{"compound": "CoAgSb2", "space_group": "P-3m1", "method": "LDA", "N(E) within ~0.4 eV of E_F [states/eV per atom]": 0.697}
{"compound": "Hf2TaAlC3", "space_group": "R3m", "system": "neutral Hf vacancy (V_{Hf}) (site 2 of 2), 28-atom cell", "method": "r²SCAN+SOC", "N(E) within ~0.4 eV of E_F [states/eV per atom]": 0.371}
{"compound": "Ba3Pd4Au4", "space_group": "I-42m", "system": "neutral Au vacancy (V_{Au}), 33-atom cell", "method": "r²SCAN+SOC", "N(E) within ~0.4 eV of E_F [states/eV per atom]": 0.236}
{"compound": "TaTiMo2Al12", "space_group": "Fmmm", "system": "Ga substituting for Al (next to 8 Al and 4 Mo), 1 in 24", "method": "PBEsol", "N(E) within ~0.4 eV of E_F [states/eV per atom]": 0.381}
{"compound": "TaS2", "space_group": "P4_2/mnm", "method": "r2SCAN", "N(E) within ~0.4 eV of E_F [states/eV per atom]": 0.473}
{"compound": "TaCr2", "space_group": "Fd-3m", "system": "Re substituting for Ta, 1 in 8", "method": "PBEsol", "N(E) within ~0.4 eV of E_F [states/eV per atom]": 1.129}
{"compound": "LaYP2", "space_group": "R-3m", "method": "r2SCAN", "N(E) within ~0.4 eV of E_F [states/eV per atom]": 0.091}
{"compound": "B2 YIn", "space_group": "Pm-3m", "system": "Zr replacing Y (Zr_{Y}), 1 in 16", "method": "r²SCAN+D3(BJ)-ATM+SOC", "N(E) within ~0.4 eV of E_F [states/eV per atom]": 0.569}